DFT results

Compound	Space group	Functional	Linear dichroism in O K-edge XAS [Mb]	Energy of the first O K-edge peak below the conduction band minimum (BSE) [eV]
CaO2F16P2	P-1	BSE on r²SCAN	24.02	9.1
copper tantalum oxide Cu3Ta7O19	P6_3/m	BSE on r²SCAN	0.98	0.2
Ca2O2F2	C2/c	BSE on r²SCAN	10.17	5.5
OF9P	R3	BSE on r²SCAN	19.66	4.3
O2NbF6	Immm	BSE on r²SCAN	16.84	3.6
TaOCl2	C2/m	BSE on r²SCAN	4.79	0.1
OF2	Aea2	BSE on r²SCAN	17.79	9.7
Bi2BaOF10	P-1	BSE on r²SCAN	8.87	1.3
NO2B2F7	C2	BSE on r²SCAN	11.64	8.6
NOF	P2_12_12_1	BSE on r²SCAN	7.04	8.8
(OF2)(PF5)	Pmn21	BSE on r²SCAN	23.31	8.8